Calculated properties

* CH$_{3}$CHOH adsorbed on Ru(0001) with an O precoverage of 9.8 nm⁻², simulation cell of 1.02 nm² in the surface plane: rev-vdW-DF2 shortest bond from adsorbate C to surface Ru 2.17 Å, shortest bond from adsorbate O to surface Ru 2.18 Å, C-H bond length within the adsorbate 1.10 Å, C-C bond length within the adsorbate 1.51 Å, C-O bond length within the adsorbate 1.49 Å, O-H bond length within the adsorbate 0.98 Å
* Ru(acac)2(CO)2 adsorbed on Al-terminated RuAl(100) precovered with 22.3 Ru per nm², 1.61 nm² cell, acac: acetylacetonate: rev-vdW-DF2 (remark: the program warned about an electronic state; the search may have missed a lower arrangement of the layer) shortest bond from adsorbate C to surface Ru 2.10 Å, shortest bond from adsorbate O to surface Ru 2.04 Å, longest C-C bond length within the adsorbate 1.53 Å, longest Ru-O bond length within the adsorbate 2.16 Å, longest C-O bond length within the adsorbate 1.40 Å, longest Ru-C bond length within the adsorbate 1.86 Å